We ran r2SCAN+rVV10 on polar orthorhombic (Pca21) ZrO2 with Sc on 3.12% of the cation sites and H on 1.56% of the anion sites (stress-free, one quasi-random Zr31ScO63H cell, uniform polarization reversal with the polar and spacer layers swapping roles) (remark: not checked against measurements) and found that its energy offset of the reversed-polarization state from the starting state, without dopant migration is 9.7 meV per formula unit and its Ps = ΔP/2 along the c axis is 52.8 μC/cm2.

We ran DFT-PBEsol on polar orthorhombic (Pca21) HfO2 with Tb on 6.25% of the cation sites and compensating vacancies on 1.56% of the O sites (stress-free, one quasi-random Hf30Tb2O63 cell, uniform polarization reversal with the polar and spacer layers swapping roles) (remark: not checked against measurements) and found that its energy offset of the reversed-polarization state from the starting state, without dopant migration is 17.5 meV per formula unit and its Ps = ΔP/2 along the c axis is 49.1 μC/cm2.

When polar orthorhombic (Pca21) Hf0.5Zr0.5O2 with Pr on 6.25% of the cation sites and compensating vacancies on 1.56% of the O sites (stress-free, one quasi-random Hf15Zr15Pr2O63 cell, uniform polarization reversal with the polar and spacer layers swapping roles) is calculated with DFT-PBEsol (remark: not checked against measurements), the energy offset of the reversed-polarization state from the starting state, without dopant migration is 23.6 meV per formula unit and the Ps = ΔP/2 along the c axis is 47.6 μC/cm2.

We ran DFT (LDA) on Hf0.5Zr0.5O2 (polar orthorhombic, No. 29) doped with Ca and Ta on 6.25% and 12.5% of the cation sites respectively (stress-free, one quasi-random Hf13Zr13Ta4Ca2O64 cell, uniform polarization reversal with the polar and spacer layers swapping roles) (remark: not checked against measurements) and found that its energy offset of the reversed-polarization state from the starting state, without dopant migration is 4.1 meV per formula unit and its Ps = ΔP/2 along the c axis is 56.2 μC/cm2.

When polar o-HfO2 co-doped with cation-site Sc (6.25%) and anion-site H (3.12%) (stress-free, one quasi-random Hf30Sc2O62H2 cell, uniform polarization reversal with the polar and spacer layers swapping roles) is calculated with r2SCAN+rVV10 (remark: not checked against measurements), the energy offset of the reversed-polarization state from the starting state, without dopant migration is 19.5 meV per formula unit and the Ps = ΔP/2 along the c axis is 52.2 μC/cm2.